LaBiAl2O6 (I-42m), +1.5% uniaxial strain along [100], other dimensions held
functional: PBEsol
remark: doubtful
direction-averaged hole mass mh (harmonic mean): 1.323 m0

ordered W0.75Mo0.25SeTe (Pmm2), -1% uniaxial strain along [001]
functional: rev-vdW-DF2
remark: doubtful
direction-averaged hole mass mh (harmonic mean): 1.117 m0